Computed values

compound  symmetry  case  theory  remark  result
CdLiRbS2  I-4m2, no. 119  -  PET-MAD-S 1.6+D3(BJ) (machine-learned potential)  -  volume per atom 23.7 Å3/atom
ordered In0.6Ga0.2Al0.2P  Cm, no. 8  -  r2SCAN  -  lattice parameter a 21.02 Å; lattice parameter b 4.041 Å; lattice constant c 5.741 Å; calculated density 4.220 g cm⁻³; average nearest-neighbor distance 2.425 Å; interaxial angle β in the conventional cell 105.8 deg
CuBiO2  P6_3/mmc, no. 194  using the YCuO2 cell parameters  r2SCAN  without LO-TO splitting  highest-frequency Γ mode without LO–TO splitting 797 cm-1
CdBa2B2O6  C2/m, no. 12  uniaxially strained by +2% along [010]  r²SCAN+rVV10  -  calculated band-gap energy 4.03 eV
GeZr4S3Se7  P3m1, no. 156  -  rVV10  -  bulk modulus B 36 GPa
Zr5Cd  P4/mmm  -  r2SCAN  -  calculated density 6.909 g cm⁻³; average nearest-neighbor distance 3.170 Å; lattice parameter a 3.178 Å; lattice constant c 13.53 Å; avg. NN distance at the Cd site (12 neighbors) 3.167 Å
CsCl-type rhodium aluminide  -  -2% (110) biaxial strain  r2SCAN  -  lowest zone-center optical phonon frequency (negative if imaginary) 280.0 cm-1
MgCd2Zn2Te5  R3m  -  evGW0@r²SCAN  -  calculated band-gap energy 2.00 eV
AuKCs2F6  Fm-3m, no. 225  using the Cs2KCuF6 cell parameters  HSE06  doubtful: a missing or small moment may come from starting with too little spin, or none  lowest zone-center optical phonon frequency (negative if imaginary) -2342 cm-1
SnCdGeO5  C2/c, no. 15  -  r2SCAN  -  volume per atom 12.7 Å3/atom
AlMo4GeC2  P-6m2, no. 187  -  PBEsol  without LO-TO splitting  highest-frequency Γ mode without LO–TO splitting 620 cm-1
Au2SrBa4S7O  Cm, no. 8  +3% (100) biaxial strain  HSE06  -  volume per atom 27.4 Å3/atom